First-principles data

OFR2 predicts that a neutral calcium self-interstitial in SrCa<sub>2</sub>Ag<sub>9</sub> [C2/m, monoclinic] (supercell of 36 atoms) has an electronic DOS in a window of about ±0.4 eV centered on the Fermi energy of 0.448 states/eV per atom.
HISS gives lithium on the gallium site in LaScGa<sub>2</sub> [P4/mmm, tetragonal] (12.5% Li doping) an electronic DOS in a window of about ±0.4 eV centered on the Fermi energy of 0.432 states/eV per atom.
DFT (PBEsol) predicts that tin on the magnesium site in Heusler MgNi<sub>2</sub>In [Fm-3m, cubic] (substituted fraction x = 1/8) has an electronic DOS in a window of about ±0.4 eV centered on the Fermi energy of 0.574 states/eV per atom.
DFT (LDA) gives N substituting for O (site 2 of 3) in Sr2Cu3O5 [Cmmm] (1 in 20) an electronic DOS in a window of about ±0.4 eV centered on the Fermi energy of 0.337 states/eV per atom.
hybrid DFT (HSE06) gives a neutral titanium monovacancy (14-fold site) in Ti<sub>2</sub>V<sub>5</sub>W<sub>5</sub> [P3m1, trigonal] (supercell of 36 atoms) an electronic DOS in a window of about ±0.4 eV centered on the Fermi energy of 0.894 states/eV per atom.
LAK predicts that Ti<sub>2</sub>Ge [P4/nmm, tetragonal] has an electronic DOS in a window of about ±0.4 eV centered on the Fermi energy of 0.828 states/eV per atom.
rMS-RPBEl predicts that LaSi [Cmcm] has an electronic DOS in a window of about ±0.4 eV centered on the Fermi energy of 0.663 states/eV per atom.
DFT (PBEsol) gives Y<sub>3</sub>O [R-3c, rhombohedral] an electronic DOS in a window of about ±0.4 eV centered on the Fermi energy of 1.057 states/eV per atom.
HSE12 gives strontium on the barium site (site 1 of 2) in Ba<sub>3</sub>Hf<sub>2</sub>InO<sub>9</sub> [P-3m1, trigonal] (substituted fraction x = 1/6) an electronic DOS in a window of about ±0.4 eV centered on the Fermi energy of 0.570 states/eV per atom.
r²SCAN+SOC predicts that a neutral La vacancy (next to 2 P, 1 Sb and 3 Te) in La8SbP3Te4 [R-3m] (32-atom cell) has an electronic DOS in a window of about ±0.4 eV centered on the Fermi energy of 0.363 states/eV per atom.
r²SCAN+SOC predicts that a neutral silver-on-magnesium antisite in MgAgZn<sub>2</sub> [I-4m2, tetragonal] (supercell of 32 atoms) has an electronic DOS in a window of about ±0.4 eV centered on the Fermi energy of 0.226 states/eV per atom.
DFT (r2SCAN) gives Sc2FeAu [P4/mmm] an electronic DOS in a window of about ±0.4 eV centered on the Fermi energy of 0.491 states/eV per atom.
DFT (r2SCAN) predicts that U<sub>3</sub>Pt<sub>3</sub>Sn<sub>4</sub> [I-43d, cubic] (remark: not the ground state) has an electronic DOS in a window of about ±0.4 eV centered on the Fermi energy of 1.292 states/eV per atom, a spin polarization near the Fermi level of 29.37 % and a largest single-site spin moment (m<sub>max</sub>) of 2.267 μ_B.
hybrid DFT (HSE06) predicts that a neutral tungsten monovacancy (site 1 of 3) in TaW<sub>5</sub>Mo<sub>6</sub> [Immm, orthorhombic] (supercell of 24 atoms) has an electronic DOS in a window of about ±0.4 eV centered on the Fermi energy of 0.473 states/eV per atom.
MVS predicts that niobium on the tantalum site in TaVN [P3m1, trigonal] (substituted fraction x = 1/9) has an electronic DOS in a window of about ±0.4 eV centered on the Fermi energy of 0.512 states/eV per atom.
SOGGA gives Cu<sub>9</sub>ZnGa<sub>2</sub> [P4/mmm, tetragonal] an electronic DOS in a window of about ±0.4 eV centered on the Fermi energy of 0.292 states/eV per atom.
DFT (r2SCAN) gives Au substituting for Cu in Ba2IrCu [R3m] (1 in 7) an electronic DOS in a window of about ±0.4 eV centered on the Fermi energy of 0.649 states/eV per atom.
rSCAN gives rutile IrO<sub>2</sub> an electronic DOS in a window of about ±0.4 eV centered on the Fermi energy of 0.469 states/eV per atom.
r²SCAN+SOC gives Cu substituting for Rh in TiRh3 [Pm-3m] (4.17% Cu) an electronic DOS in a window of about ±0.4 eV centered on the Fermi energy of 0.819 states/eV per atom.
DFT (PBEsol) gives LuAlC [P2<sub>1</sub>/m, monoclinic] an electronic DOS in a window of about ±0.4 eV centered on the Fermi energy of 0.140 states/eV per atom, a VRH shear modulus G of 92.64 GPa, an E<sub>VRH</sub> of 218.4 GPa, a Hill-averaged Poisson ratio of 0.179, a longitudinal sound velocity v<sub>l</sub> (polycrystalline) of 5.475 km s⁻¹ and an aggregate shear-wave velocity V<sub>S</sub> of 3.424 km s⁻¹.
DFT (PBEsol) predicts that a neutral Ni-on-Ge antisite (4-fold site) in Ca2Ni4CuGe3 [P-4m2] (30-atom cell) has an electronic DOS in a window of about ±0.4 eV centered on the Fermi energy of 0.651 states/eV per atom.
OFR2 predicts that TiHf<sub>5</sub>Zr<sub>3</sub> [P-62m, hexagonal] has an electronic DOS in a window of about ±0.4 eV centered on the Fermi energy of 0.959 states/eV per atom and an alloy formation enthalpy from the P6/mmm parent compounds TiZr<sub>8</sub> and TiHf<sub>8</sub> of -13.73 meV per atom.
hybrid DFT (HSE06) gives Y<sub>2</sub>Ir<sub>5</sub>P<sub>2</sub> [P4/mmm, tetragonal] an electronic DOS in a window of about ±0.4 eV centered on the Fermi energy of 0.247 states/eV per atom.
hybrid DFT (HSE06) gives Sc2BiSe [R-3m] an electronic DOS in a window of about ±0.4 eV centered on the Fermi energy of 0.393 states/eV per atom.
DFT (r2SCAN) gives ordered Ba<sub>1.5</sub>Sr<sub>1.5</sub>Mg [C2/m, monoclinic] an electronic DOS in a window of about ±0.4 eV centered on the Fermi energy of 1.176 states/eV per atom.
hybrid DFT (HSE06) predicts that Sc<sub>6</sub>Sb<sub>5</sub>Se [C2/m, monoclinic] has an electronic DOS in a window of about ±0.4 eV centered on the Fermi energy of 0.214 states/eV per atom.
DFT (r2SCAN) predicts that a neutral oxygen monovacancy (4-fold site) in orthorhombic CaFeO<sub>3</sub> (supercell of 40 atoms) (remark: doubtful: the cells may differ in a second way, such as a distortion that only some of them made, so their differences needn't come from the stated change) has an electronic DOS in a window of about ±0.4 eV centered on the Fermi energy of 0.196 states/eV per atom and a spin polarization near the Fermi level of -29.23 %.
DFT (PBEsol) gives boron on the carbon site (next to 3 Hf and 3 Nb) in HfTaNb<sub>2</sub>C<sub>4</sub> [R3m, rhombohedral] (substituted fraction x = 1/16) an electronic DOS in a window of about ±0.4 eV centered on the Fermi energy of 0.315 states/eV per atom.
DFT (PBEsol) gives Ti substituting for W (site 2 of 2) in W3Cr2N5 [P-6m2] (1 in 12) an electronic DOS in a window of about ±0.4 eV centered on the Fermi energy of 0.638 states/eV per atom.
DFT (PBEsol) predicts that As substituting for P in LaRhP [P63/mmc] (1 in 8) has an electronic DOS in a window of about ±0.4 eV centered on the Fermi energy of 0.748 states/eV per atom.
SG4 gives a neutral scandium-on-zinc antisite in ScPdZn<sub>4</sub> [F-43m, cubic] (supercell of 24 atoms) an electronic DOS in a window of about ±0.4 eV centered on the Fermi energy of 0.646 states/eV per atom.
rev-vdW-DF2 predicts that a neutral Te vacancy in Zr2BTe [P63/mmc] (32-atom cell) has an electronic DOS in a window of about ±0.4 eV centered on the Fermi energy of 0.529 states/eV per atom.